Calculated properties

r2SCAN+rVV10 shifted to the HSE06 gap run on C7H7Cl5Ru in P-1, No. 2 finished: static index of refraction (electronic only) = 1.85, optical permittivity ε_opt = 3.41, refractive index at 589 nm = 1.89, birefringence Δn at long wavelengths = 0.111, double refraction for 589 nm light = 0.131, constringence = 26
r2SCAN+U shifted to the HSE06 gap run on TiCu3O4 in P2/m, No. 10 finished: static index of refraction (electronic only) = 2.55, optical permittivity ε_opt = 6.52, refractive index at 589 nm = 2.97, birefringence Δn at long wavelengths = 0.259, double refraction for 589 nm light = 0.455, photon energy hν at the 1 per micron onset of direct absorption = 2.16 eV
r2SCAN shifted to the HSE06 gap run on Am(OH)2Cl in P21/m finished: static index of refraction (electronic only) = 1.85, optical permittivity ε_opt = 3.43, refractive index at 589 nm = 1.89, birefringence Δn at long wavelengths = 0.081, double refraction for 589 nm light = 0.114, constringence = 24
r2SCAN shifted to the HSE06 gap run on Na4Cr2O8·3H2O in Fdd2, No. 43 finished: static index of refraction (electronic only) = 1.79, optical permittivity ε_opt = 3.20, refractive index at 589 nm = 1.84, birefringence Δn at long wavelengths = 0.018, double refraction for 589 nm light = 0.021, constringence = 20